Calculated properties

r²SCAN gives N at a vacancy trap site in hexagonal Os (space group P6$_{3}$/mmc) (N in 3-fold Os coordination) a N LVM energy (lowest of 3 modes, fixed host) of 63 meV, a second-lowest of the three local vibrational mode energies of N (host atoms fixed) of 63 meV and a highest vibrational mode energy ħω of N (host atoms fixed) of 67 meV. r²SCAN on HSE06 geometries predicts that Ga on Al's site next to a vacancy of O in theta-Al2O3 (space group C2/m) (charge -1, spin 1/2, on the Al site with 4 O at a mean 1.77 Å and the O site with 3 Al at a mean 1.79 Å, about C1 symmetry, nucleus: Ga with 3 O at 1.91 to 1.99 Å and 1 Al at 2.42 Å, part of the defect, 3.11 Å from the atom with the most spin) has a ⁶⁹Ga nuclear quadrupole coupling eQV_zz/h of -47.6 MHz and an atomic spin population (Voronoi partitioning) of 0.158 electrons. PBEsol gives the band of the antisymmetric Si-C stretch of CH3 bonded to Si (mixed with the rock of CH3 bonded to Si; 2 modes per cell) at the reacting site after the step O-H* + SiMe3(NMe2) → O-SiMe3* + HNMe2 on AlN(10-10), with one OH on each top Al and one H on each top N (0.9 nm² cell) (remark: not checked against measurements; the product may have lower forms; rough, from few k-points) a total in-plane IR intensity per cell (both components added) of 2.1 km/mol. ωB97X-D3(BJ) predicts that gaseous GeF(hmds) (name: (bis(trimethylsilyl)amido)fluorogermanium) has a r(Ge-F) of 1.782 Å, a r(Ge-N) of 1.830 Å and a bond angle ∠(F–Ge–N) of 98 °. PBEsol (partly with r²SCAN force constants) + T-matrix and Boltzmann transport gives $\mathrm{Mn_{Ga}}$ in corundum-type Ga$_{2}$O$_{3}$ (q = +1, S = 3/2, n$_{def}$ = 1×10²⁰ cm⁻³, without phonon–carrier scattering, orientational average) (remark: the same calculation in r2SCAN missed its lab check on dopants that give free carriers; the defect's scattering is probably a little low; leaves out scattering by the defect's spin or reorientation) a κ$_{L}$ at 200 K of 24.6 W/(m K), a κ$_{L}$ at 400 K of 10.6 W/(m K) and a κ$_{L}$ at 600 K of 6.94 W/(m K). HISS gives Si-site B complexed with H in the vicinity of the Si(001)–Si$_{3}$N$_{4}$ interface (Si side of interface 1, d = 3.8 Å) (remark: one site in one model; shallow levels aren't counted) a stable defect charge state q from VBM to CBM of Si of 0.00 e. r²SCAN gives La/V-codoped ZrO$_{2}$ in the antipolar Pbca phase, 3.12 cation% La and 3.12 cation% V (fully relaxed, single Zr$_{30}$LaVO$_{64}$ SQS) (remark: not checked against measurements) a pseudocubic short-axis length of 5.057 Å, a length of the middle pseudocubic axis of 5.113 Å and a maximum pseudocubic lattice parameter of 5.277 Å. harmonic transition-state theory on r²SCAN+rVV10//rev-vdW-DF2 predicts that the reaction TiCpCl3* → TiCpCl2* + Cl* on Al-terminated γ-TiAl(110) precovered with 6.6 H per nm² (A = 1.37 nm²) (remark: the same calculation in rev-vdW-DF2 missed its lab check on clean surfaces' barriers; the energy of spin polarization is rev-vdW-DF2's; counts from the reactant's rearranged layer; the top may be too high, as its layer is in a higher form than the reactant's; the slab's lower magnetic state isn't used; may be too fast, as any rise to the separated fragments isn't counted) has a log10 of the reactive uptake coefficient at 300 °C, excluding site blocking by the layer of 0.0. HSE06 gives $\mathrm{W_{i}}$ in MgAl$_{2}$O$_{4}$ spinel (space group Fd$\bar{3}$m) a shortest W–O bond length, q = -2 of 2.00 Å and a shortest W–O bond length, q = -3 of 2.09 Å. PBE0-D3(BJ)/SMD//B3LYP-D4 predicts that the Ge-O bond-breaking reaction in wet etching of Ge silicate by aqueous HF (cluster model GeF$_{3}$-OSi(OH)$_{3}$) (explicit solvation by 3 further H2O, 1 mol dm⁻³ etchant, associative mechanism as an alternative to the lowest route found) (remark: this method missed its lab check; rough, as a constrained structure stands in for a saddle) has an effective activation Gibbs energy at 25 °C (maximum rise above the lowest preceding minimum, reactants included) of 46.5 kJ/mol. PBEsol on HSE06 geometries predicts that N on O's site next to interstitial Cu in monoclinic HfO2 (space group P21/c) (charge +1, spin 1/2, on the O site with 3 Hf at a mean 2.08 Å, about C1 symmetry, nucleus: Hf with 6 O at 2.05 to 2.25 Å, 1 N at 2.10 Å and 1 Cu at 2.52 Å, 2.52 Å from the atom with the most spin) (remark: hardly checked against measurements for such a metal; the isotropic part lacks core polarization) has an isotropic hyperfine coupling constant of ¹⁷⁷Hf of -7.23 MHz and a dipolar ¹⁷⁷Hf hyperfine coupling constant T (A∥ = a$_{iso}$ + 2T) of 0.33 MHz. DD-RSH-CAM predicts that $\mathrm{Ge_{Pb}}$ in B1 PbSe has a shortest Ge–Se bond length, q = 0 of 2.62 Å and a germanium displacement from the lattice site in the 0 charge state of 0.31 Å. DD-r²SCAN predicts that $\mathrm{V_{Ge}}$ in tetragonal GeO$_{2}$ (total magnetic moment 2 μB for q = -2 and 1 μB for q = -3) has a (-2/-3) level relative to the valence band maximum of 2.53 eV and a (-2/-3) level's depth below the conduction band minimum of 2.47 eV. PBEsol gives $\mathrm{Zn_{i}}$ diffusion in zinc-blende AlAs (space group F$\bar{4}$3m) (path: the lowest for long-range travel, charge +2) (remark: not checked against measurements) a lowest principal value of the migration dipole tensor, P$_{saddle}$ − ⟨P$_{ground}$⟩ with the ground state averaged over its orientations (positive when it dilates the lattice) of -0.4 eV, a middle eigenvalue of ΔP = P$_{saddle}$ − ⟨P$_{ground}$ state⟩, with ⟨ ⟩ the average over orientations (positive for lattice expansion) of 0.8 eV and a maximum eigenvalue of the elastic dipole difference P$_{saddle}$ − ⟨P$_{gs}$⟩, with ⟨ ⟩ the average over orientations (positive = expansive) of 0.8 eV. r²SCAN ΔSCF on HSE06 geometries gives an O atom (bonded to 2 Si at 1.61 to 1.64 Å with an angle of 147°; 2.4 Å from the defect's centre; 0.6 Å into the amorphous Si4O5N2 from the interface) at a regular Si-Si bond with added F (charge 0; spin moment 1 μB; 0.9 Å into the Si from the interface) in a stack of (001)Si/Si$_{4}$O$_{5}$N$_{2}$ structure (remark: atoms' shifts narrowly missed their lab check; one small model of the interface; the mean of any spin-split line; a bond of the stack has broken) an O 1s BE shift vs. the same atom without the defect of -0.04 eV. r²SCAN+rVV10 predicts that the reaction Si2H6(g) → SiH3* + SiH3* (dissociative adsorption; SiH3 goes to the N atom and SiH3 to the Ga atom) at two bonded surface atoms (bare Ga and bare N) on bare (11$\bar{2}$0) face of GaN (simulation cell of area 1.14 nm²) (remark: not checked against measurements) has a reaction energy relative to the separated reactants of -2.35 eV.